Simulation summary

compound; space group; method; result
ordered GaAs0.8Sb0.2; #8; PBE+D3; calculated band gap 0.24 eV
TaSe2 (tantalum diselenide); #194; PBE+D3(BJ); lowest optical phonon at the zone centre (negative if imaginary) 18.87 cm⁻¹